First-principles data

B2 CsCl by r2SCAN+rVV10 -> average Bader charge of Cs 0.85 e, average Bader charge of Cl -0.85 e
orthorhombic Zr₃PdPt₂ZnAl₂ (Amm2) by r2SCAN -> average Bader charge of Zr 1.72 e, average Bader charge of Pd -2.49 e, average Bader charge of Pt -2.67 e, average Bader charge of Zn -0.14 e, average Bader charge of Al 1.41 e
monoclinic NaLiMoF₆ (C2/c) by r2SCAN+U -> average Bader charge of Na 0.92 e, average Bader charge of Li 0.92 e, average Bader charge of Mo 2.63 e, average Bader charge of F -0.74 e
trigonal Ca₂RhC₂ (P3̄m1) by r2SCAN -> average Bader charge of Ca 1.39 e, average Bader charge of Rh -0.97 e, average Bader charge of C -0.90 e
tetragonal Y₂ZrIn (P4/mmm) by r2SCAN -> average Bader charge of Y 1.11 e, average Bader charge of Zr -0.26 e, average Bader charge of In -1.96 e
monoclinic AgI₂Br (P2₁/c) by r2SCAN+rVV10 -> average Bader charge of Ag 0.44 e, average Bader charge of I 0.00 e, average Bader charge of Br -0.44 e
orthorhombic MoP (Pnma) by r2SCAN -> average Bader charge of Mo 0.83 e, average Bader charge of P -0.83 e
cubic VCo₂Cu (Fm3̄m) by r2SCAN -> average Bader charge of V 1.03 e, average Bader charge of Co -0.38 e, average Bader charge of Cu -0.28 e